Crystal	Space group	Case	Theory	Remark	Result	observed
CuPt-ordered GaAlAs2	R3m	-1.5% uniaxial strain along [0001]	DFT (r2SCAN)	-	hole mass (harmonic mean over directions) 0.208 m_e; energy relative to the unstrained cell 2.271 meV/atom; uniaxial stress, positive in tension -2.092 GPa	-
Sb4S3Te3	-	sheet, +0.5% biaxial strain in its plane	DFT (PBE)	doubtful	hole mass (harmonic mean over directions) 0.428 m_e	-
K2SnCl6 (potassium hexachlorostannate(IV))	Fm-3m, cubic	-	DFT (LDA)	doubtful	hole mass (harmonic mean over directions) 1.100 m_e	-
LaSnAlTiO6	F-43m, cubic	+1% [111] uniaxial strain	SCAN	doubtful: the cell isn't fully relaxed	hole mass (harmonic mean over directions) 0.866 m_e; energy relative to the unstrained cell 1.058 meV/atom; uniaxial stress, positive in tension 3.205 GPa	-
Rb2KInF6	Fm-3m, cubic	-	DFT (PBEsol)	-	hole mass (harmonic mean over directions) 2.104 m_e	-
MoCrO6	Amm2	-	DFT (PBEsol)	-	hole mass (harmonic mean over directions) 1.493 m_e	-
SnPt2S6	P-31m, trigonal	-	DFT (LDA)	-	hole mass (harmonic mean over directions) 0.717 m_e	-
Se (elemental selenium)	P3121, trigonal	+0.75% (0001) biaxial strain	SCAN	-	hole mass (harmonic mean over directions) 0.258 m_e	unstrained Se (trigonal, P3121): hole mass 1.4 m_e (density-of-states)
In3Ga2Al2P7	R3m, rhombohedral	+1.2% (10-10) biaxial strain	DFT (LDA)	-	hole mass (harmonic mean over directions) 0.210 m_e; energy relative to the unstrained cell 2.940 meV/atom; mean in-plane stress, positive in tension 1.819 GPa	-
In3GaP4	Cm, monoclinic	-	DFT (PBEsol)	-	hole mass (harmonic mean over directions) 0.134 m_e	-
Al8P3As5	Amm2, orthorhombic	-	DFT (LDA)	-	hole mass (harmonic mean over directions) 0.296 m_e	-
Mo2SSe3	P-6m2, hexagonal	-1.5% (0001) biaxial strain	SCAN	-	hole mass (harmonic mean over directions) 1.293 m_e	-
W4SSe7	Pm	+3.6% shear strain between [010] and [001]	PBE+D3(BJ)	-	hole mass (harmonic mean over directions) 0.818 m_e; energy relative to the unstrained cell 1.753 meV/atom; shear stress 0.767 GPa	-
GeSi4C5	P3m1	-	DFT (PBEsol)	-	hole mass (harmonic mean over directions) 0.549 m_e	-
MgZn5S6	Cm, monoclinic	P = 8 GPa	DFT (PBE)	-	hole mass (harmonic mean over directions) 0.510 m_e	-
InZnSiN3	Cc	-	DFT (PBEsol)	-	hole mass (harmonic mean over directions) 0.806 m_e	-
GeSiN2O	P21, monoclinic	-2.4% (001) biaxial strain	DFT (LDA)	-	hole mass (harmonic mean over directions) 1.624 m_e; energy relative to the unstrained cell 11.65 meV/atom; mean in-plane stress, positive in tension -5.946 GPa	-
SiO2 (silicon dioxide)	Fddd, orthorhombic	+1% biaxial strain in (001), no Poisson relaxation	BLYP	-	hole mass (harmonic mean over directions) 2.485 m_e; energy relative to the unstrained cell 2.033 meV/atom; mean in-plane stress, positive in tension 2.231 GPa	-
2H-molybdenum(IV) telluride	-	+1.5% (0001) biaxial strain	GLLB-SC	-	hole mass (harmonic mean over directions) 1.312 m_e	-
InY2AlN4	P3m1	-	PW91	doubtful	hole mass (harmonic mean over directions) 0.448 m_e	-
SiGe5N8	I-4, tetragonal	+1% (001) biaxial strain	DFT (PBE)	doubtful	hole mass (harmonic mean over directions) 1.510 m_e	-
Mo2S3Te	Imm2, orthorhombic	+2.25% biaxial strain in (010), no Poisson relaxation	PBE+D3(BJ)	doubtful: the gap is so narrow that the bands may be inverted	hole mass (harmonic mean over directions) 0.998 m_e	-
α-Ga4GeO8	C2/m	-1% biaxial strain in the (010) plane	DFT (PBEsol)	-	hole mass (harmonic mean over directions) 3.166 m_e; energy relative to the unstrained cell 2.174 meV/atom; mean in-plane stress, positive in tension -2.932 GPa	-
In2SeS	P-6m2, hexagonal	-	rev-vdW-DF2	-	hole mass (harmonic mean over directions) 0.140 m_e	-